Simulation summary

According to transition-state theory on rev-vdW-DF2//r²SCAN+rVV10 (no better than guessing on published processes), the initial uptake of Mo(C6H6)2 after the inhibitor acetylacetone (enol) (100 Pa; a full layer wherever it stays) on bare W(110) surface versus an amorphous Si3N4 surface with 4.3 NH2 per nm² and 4.3 NH per nm² (precursor at 10 Pa) (remark: this method missed its lab check on sticking probabilities; first steps on ideal surfaces, not a film's selectivity; one patch of a glass that a learned potential made; the limits are for a further step that takes 1 s or no time; the slab has a lower form; this approach missed its lab check on selectivity; uptake on Si3N4 may be too low; uptake on W(110) is rough) has a lower bound on the uptake rate on W(110) relative to that on Si3N4 at 150 °C, as log10 of -5.8, a lower bound on the uptake rate on W(110) relative to that on Si3N4 at 250 °C, as log10 of -4.8, a lower bound on the uptake rate on W(110) relative to that on Si3N4 at 350 °C, as log10 of -4.1, an upper end of the range of log10(rate on W(110) / rate on Si3N4) for uptake at 150 °C of -2.2, an upper end of the range of log10(rate on W(110) / rate on Si3N4) for uptake at 250 °C of -2.0 and an upper end of the range of log10(rate on W(110) / rate on Si3N4) for uptake at 350 °C of -1.9.